DFT results

Crystal & Space group & Case & Theory & Remark & Result \\
\hline
MoSn2 & P6222 & - & r2SCAN meta-GGA & - & computed smallest direct gap 0.489 eV \\
NbTaN2 & P-3m1 & biaxial ε_∥ = +2.4%, (0001) plane & r²SCAN+rVV10 & - & computed band gap 0.0 eV \\
In8P3As5 & Pm & Pm-type order, 54% pairs of dissimilar atoms & HSE06 hybrid DFT & doubtful: it includes the strain energy of another functional's geometry & energy relative to the Pm order with 46% unlike pairs -0.603 meV/atom \\
L12 FeNi3 & - & biaxial ε_∥ = +2.4%, (001) plane & DFT (PBEsol) & - & density 8.915 g/cm³; mean distance to the nearest neighbour 2.461 Å; shortest distance from Fe to its first shell of neighbours 2.461 Å; longest distance from Fe to its first shell of neighbours 2.525 Å; strain normal to the (001) plane -2.789 % \\